Simulation summary

## adsorbate-free α-Al2O3(1-102), ordered monolayer of the carboxylic acid C19H38O2 (R-COOH → RCOO* + H*, R = octadecyl, H* on a surface anion)
BEEF-vdW on rev-vdW-DF2 geometries results
remark: not checked against measurements; a small difference, which magnifies errors
differential reaction energy per molecule from 2.74 to 4.11 molecules/nm² (negative = favorable): -3.7 eV

## short-circuited NiAl/KNbO3/NiAl (001) heterostructure with Ni-terminated NiAl and with KNbO3 in the tetragonal P4mm phase, thickness 16 cation planes, NbO2 at the lower interface and KO at the upper, CsCl-type NiAl electrodes at the film's in-plane lattice constant, abrupt interfaces, one domain, P↑ pointing at the top interface
r²SCAN+rVV10 results
remark: not checked against measurements; carriers spilled into the film in r2SCAN+rVV10, so barriers and fields reflect a pinned band edge, not the interface
OOP polarization at E = 0 for the atomic configuration at the center of the film: 36.0 μC/cm²

## Si substituting for Cu at the coincidence interface of Al-terminated θ-CuAl2(001) with Ta-terminated WC-type TaN(0001), substituting on the most open Cu site, one solute atom per 1.08 nm², matched at 3:15 surface cells, rotated by 15°, TaN strained by 0.1% and -3.7%
r2SCAN meta-GGA results
remark: not checked against measurements; an idealized interface, with no sites tried inside the TaN
solute binding energy relative to a substitutional site in bulk CuAl2, negative if bound: -0.35 eV

## a shorted capacitor of polar (Pca21) Hf0.5Zr0.5O2 (001) between O-ended RuO2(100) electrodes, 8 cation planes thick, ordered alloy, rutile RuO2 strained to fit the film, abrupt single-domain model, polarization counted from cubic fluorite, with 1 O added for each outermost cation at its top interface, polarized toward the top interface
r²SCAN+rVV10 results
remark: not checked against measurements; carriers spilled into the film in r2SCAN+rVV10, so barriers and fields reflect a pinned band edge, not the interface
zero-field surface-normal polarization of the local structure at mid-thickness (cubic fluorite taken as P = 0): 67.9 μC/cm²
electric displacement at the centre of the film: 71.8 μC/cm²

## beta-silicon nitride [P63/m, no. 176], silicon–silicon complex (SiN–SiN), charge -1, spin 1/2, on the N site with 3 Si at a mean 1.73 Å and the N site with 3 Si at a mean 1.73 Å, about C1 symmetry, nucleus: Si with 4 N at 1.70 to 1.77 Å, 2.99 Å from the atom with the most spin
r²SCAN on HSE06 geometries results
remark: this charge is never the stable one
atomic spin population (Voronoi partitioning): 0.019 electrons

## gas-phase dissociative ionization e⁻ + TeMe(NHtBu) → Te(NHtBu)⁺ + CH3 + 2 e⁻
ωB97M-V//ωB97X-D3(BJ) results
remark: not checked against measurements; a ground state's spin is unsure; spin-contaminated
thermodynamic threshold energy at 0 K: 9.66 eV

## cubic La2O3 [Ia-3], interstitial W
HSE06 hybrid DFT results
shortest W–O separation, defect charge 0: 2.33 angstrom

## Si (silicon), indium–tellurium complex (InSi–TeSi), charge 0, spin 1/2, about C3v symmetry, nucleus: Si with 4 Si at 2.36 Å, 4.48 Å from the atom with the most spin, mean of 3 alike
HSE06 hybrid DFT results
remark: the cell is far too small for this state
atomic spin population (Voronoi partitioning): 0.003 electrons
N_s↑ − N_s↓ in the atom's PAW sphere: 0.002 electrons

## amorphous In-Ga-Zn oxide (In:Ga:Zn = 2:3:1), O atom (bonded to 1 In and 2 Ga at 1.85 to 2.10 Å), defect-free, quenched sample 8
r2SCAN meta-GGA results
remark: such values missed their lab check; a learned potential made the glass
nuclear quadrupole coupling constant C_Q of ¹⁷O: 4.91 MHz
EFG tensor asymmetry: 0.43

## Ba/W co-substituted Pca2₁ Hf0.5Zr0.5O2 (Ba on 6.25% of cation sites, W on 6.25% of cation sites), stress-free, single Hf14Zr14Ba2W2O64 special quasirandom structure, collective polarization reversal through the nonpolar tetragonal intermediate
r²SCAN+rVV10 results
remark: the tetragonal structure is distorted
cell volume per cation at the saddle point: 34.88 Å³
computed energy gap (at the transition state): 3.03 eV

## amorphous gallium-zinc oxide (1:2 Ga:Zn), Ga atom (with a share of the trapped electrons; neighbours O at 1.84, 1.89 and 1.96 Å; nearest metal Zn at 2.52 Å; 1.59 Å from the defect) at an O vacancy holding one H (charge -1; as H on metal; the missing O was bonded to 1 Ga and 2 Zn; nearest metals Zn at 1.4 Å, Ga at 1.6 Å, Zn at 2.3 Å, Zn at 3.2 Å and Zn at 3.3 Å)
r2SCAN meta-GGA results
remark: a learned potential made the glass; metals trap two of the electrons, and in HSE06 such forms are almost never as stable as charge +1
change in s-orbital occupation in the atomic sphere relative to the same atom in the defect-free structure: 0.10

## Si-Ge bond oxidation by H2O2 + HCl in water (SiGe, cluster model Si(OH)3-GeH3), extra explicit H2O: 3, etchant: 1 M and preassociated, oxidation: multistep
ωB97M-V/SMD//B3LYP-D4 results
remark: this method missed its lab check; the change with temperature is unreliable; ωB97M-V's barriers for Ge and SiGe are far above those from measured etch rates
Gibbs free energy of activation ΔG‡ at 80 °C for the greatest climb from the reactants or any previously reached minimum: 105.7 kJ mol⁻¹
log10 k (Eyring, per bond, k in s⁻¹, 80 °C, 1 M preassociated etchant): -2.8

## P63mc GaN containing 2.7×10²¹ cm⁻³ of Ca_Ga substitutional defects (6.25% of Ga sites), periodic dopants in charge state q = 0, undoped lattice parameters from r2SCAN, w/o SOC
TASK on r²SCAN geometries results
remark: not checked against measurements
total magnetic moment per dopant: 1 Bohr magnetons
magnetisation projected onto the Ca atom: 0.08 Bohr magnetons
magnetic moment μ_NN on the neighbors of Ca: 0.72 Bohr magnetons

## amorphous In-Zn oxide (In:Zn = 2:1), O atom (bonded to 3 In and 1 Zn; 3.60 Å from the defect) at interstitial H (charge -1; as a hydroxyl; nearest metals Zn at 2.4 Å, Zn at 2.7 Å, Zn at 2.7 Å, In at 2.8 Å and In at 2.9 Å)
LAK on r²SCAN geometries results
remark: such values missed their lab check; a learned potential made the glass; it may ionize in a larger cell; metals trap two of the electrons, and in HSE06 such forms are almost never as stable as charge +1; includes a lasting rearrangement of the glass; the sign means little, as η is near 1
nuclear quadrupole coupling constant C_Q of ¹⁷O: 2.04 MHz

## Q³ α-cristobalite SiO2(101) surface (4.9 SiOH nm⁻²), band of the bend of OH bonded to Si (mixed with the Si-O stretch of OH bonded to Si; one mode per cell) at the reacting site before the step O-HfBr3* + H2S → O-HfBr2(SH)* + HBr (earlier: HfBr4 binds at O-H and loses Br as HBr), cell area 1.6 nm²
rev-vdW-DF2 results
remark: not checked against measurements
infrared band strength per cell for out-of-plane polarisation: 44 km/mol

## adsorbate-free Ru(0001), band of the symmetric Ru-C stretch of CH2 bonded to C and three Ru (mixed with the skeletal bend at Ru bonded to C and 9 Ru; one mode per cell) at the reacting site after the step ZnEt2 → ZnEt* + Et*, cell area 1.0 nm²
GGA-PBEsol results
remark: the product may have lower forms
mean bond length ⟨r⟩ of the stretching bonds: 2.170 angstrom

## bare monoclinic ZrO2(-111), F atom (bonded to W, and to Zr of the surface; one of 3 alike) of intact adsorbed WF6, coverage 0.75 per nm²
r²SCAN ΔSCF on r²SCAN+rVV10 geometries results
remark: not checked against measurements; at best metastable, as a reacted form is lower
F 1s core-electron binding energy shift (ΔCEBE) relative to F bound to W in an isolated WF6 molecule: -2.49 eV
F 1s BE shift, initial-state part (reference: F bonded to W in gas-phase WF6): -1.16 eV
final-state relaxation contribution to the F 1s chemical shift from fluorine bonded to tungsten in the free WF6 molecule: -1.33 eV

## Ag (silver) [Fm-3m, no. 225], silver vacancy at a coherent twin boundary with (111) as the twin plane
RPBE on rescaled r²SCAN geometries (VASP) results
remark: not checked against measurements
segregation energy at the site closest to the fault plane (negative = bound): 0.001 eV

## single Al adatom on Cu(110) with both in-plane lattice constants reduced by 3%
transition-state theory on r²SCAN+rVV10 results
remark: not checked against measurements; the adatom is metastable, as it's lower once it enters or rearranges the surface; the prefactor is assumed, and may be tenfold off; only a scale, as the barrier is under 3 kT
atomic exchange rate per path, adatom with surface atom, at 400 °C: 5.9e+11 s⁻¹

## bare AlN(10-10), band of the antisymmetric C-H stretch of CH3 bonded to N (the highest in wavenumber of 3 such; one mode per cell) at the reacting site after the step Hf(NMe2)4 → Hf(NMe2)3* + NMe2*, 0.9 nm² cell
HSE06-D3(BJ) results
remark: the product may have lower forms
mean bond length ⟨r⟩ of the stretching bonds: 1.091 angstrom

## ferroelectric orthorhombic hafnium oxide, strontium–strontium complex (SrHf–SrHf), charge -1, spin 1/2, about C1 symmetry, nucleus: Hf with 7 O at 2.04 to 2.22 Å, 2.1 Å from the atom with the most spin
DD-PBE0 on HSE06 geometries results
remark: the electron may be partly the host's own; the isotropic part lacks core polarization
isotropic hyperfine coupling constant of ¹⁷⁷Hf: -23.5 MHz
axial part (A∥ − A_iso)/2 of the ¹⁷⁷Hf hyperfine tensor: 1.05 MHz

## substitutional Hf on an Al site near the amorphous HfO2/amorphous Al2O3 interface, d = 5.1 Å from interface 1 into a-Al2O3, local coordination 5 × O
r2SCAN meta-GGA results
remark: one site in one model; shallow levels aren't counted
lowest-formation-energy charge state across the whole amorphous HfO2 band gap: 1 e

## dissociation of adsorbed SiH2I2 into adsorbed SiHI2 and H on Br-covered, Si-terminated tetragonal MoSi2(112) (6.5 Br nm⁻²), surface cell area 1.24 nm²
r²SCAN+rVV10//rev-vdW-DF2 results
remark: not checked against measurements; the surface itself rearranges; the layer rearranges into a higher form than its reference, and a lower one may exist; the layer has a lower arrangement that the search missed
energy change of the surface reaction, each species adsorbed on its own: 0.04 eV

## CoCp2 adsorbed on bare Rh(111), adsorbed as the whole molecule, 1.01 per square nanometre
r²SCAN+rVV10 results
remark: partly dissociated, with a bond stretched by over 18%
shortest Co_ads–Rh_surf bond distance: 2.39 angstrom
largest Co-C bond length change upon adsorption: 2.544 angstrom
largest C-C bond length change, adsorbed minus free molecule: 0.083 angstrom
largest C-H bond length change upon adsorption: 0.045 angstrom

## CHCF adsorbed on Ir(100)
RPBE//rev-vdW-DF2 results
remark: the same calculation in rev-vdW-DF2 missed its lab check on binding energies
adsorption free energy in the harmonic approximation at 200 °C and 10 Pa: -2.32 eV
adsorption free energy in the harmonic approximation at 300 °C and 10 Pa: -2.05 eV
adsorption free energy in the harmonic approximation at 400 °C and 10 Pa: -1.78 eV

## Pb2ZrTiO6 (PZT 50/50) [R3m, no. 160], cobalt interstitial (Co_i)
r²SCAN with HSE06 band edges results
remark: a lower state may be missing; less sure for a partly filled d or f shell; the carriers may be the host's own; a charge may not be stable; the host's gap is unsure
trap level E_t − E_v (0/-): 3.46 eV
trap depth E_c − E_t (0/-): 0.42 eV

## the reaction CH3CCH* → CH2CCH* + H* on Co/Si-terminated CoSi2(110)
RPBE//rev-vdW-DF2 results
E_a from the adsorbed reactant: 1.30 eV
saddle-point energy with respect to the gaseous reactant: -0.40 eV

## amorphous Ga-Zn oxide (Ga:Zn = 1:1), O atom (bonded to 2 Ga and 1 Zn; 3.40 Å from the defect) at interstitial H (charge +1; as a hydroxyl; nearest metals Ga at 2.4 Å, Zn at 2.6 Å, Ga at 2.7 Å, Zn at 2.9 Å and Ga at 3.1 Å)
r2SCAN meta-GGA results
remark: not checked against measurements; a learned potential made the glass; without the cell's charged background, about 0.2 eV higher per unit of positive charge; with the core hole its sign may differ
ΔE_B(O 1s, initial state) with respect to the pristine-film O average: -0.21 eV
ΔE_B(O 1s, initial state) with respect to the same site in the defect-free cell: 0.14 eV

## Si(CH3)3-OH + H2O reaction (aqueous, H3PO4-assisted, Si-O cleavage, low-k OSG cluster model), 3 additional explicit water molecules, 1 M etchant, associative mechanism
ωB97M-V/SMD//B3LYP-D4 results
remark: this method missed its lab check; the change with temperature is unreliable
Gibbs free energy of activation ΔG‡ at 80 °C for the greatest climb from the reactants or any previously reached minimum: 87.1 kJ mol⁻¹
log10 of the per-bond transition state theory rate in s⁻¹ at 80 °C in 1 M etchant: 0.0
Gibbs free energy of activation ΔG‡ at 160 °C for the greatest climb from the reactants or any previously reached minimum: 102.4 kJ mol⁻¹
log10 of the per-bond transition state theory rate in s⁻¹ at 160 °C in 1 M etchant: 0.6

## TiN(100) + 1.4 S/nm² (adsorbed on the bare surface), removal of one surface atom as TiS(g), 0.71 nm² surface cell
RPBE//r²SCAN+rVV10 results
remark: not checked against measurements; a rebuilt layer, which a real surface needn't reach; an upper bound
lowest removal energy found among the sites, with any ligands supplied by the surface: 6.37 eV

## OsAl [Pm-3m, no. 221], vacancy-assisted cadmium migration, substituting for Al, as a complex with a vacant Al site
RPBE on r²SCAN geometries results
remark: not checked against measurements; in the lowest pair an atom of Os has filled the Al vacancy and left its own site empty
solute–vacancy binding enthalpy at 0 K (positive when the pair is bound): 0.74 eV

## clean (100) surface of tungsten, one impact of a neutral 15 eV He atom, incidence along the surface normal, lateral distance 1.18 Å to an W atom at the top and 1.37 Å to an W atom 1.5 Å below the top, slab temperature 0 K
RPBE on r²SCAN geometries results
remark: not checked against measurements; a longer run might end differently; one trajectory, not a mean; too near zero to tell its sign
ΔE_lasting = E(relaxed slab with He) + E(whatever left it, at rest) − E(untouched slab) − E(free He): 0.10 eV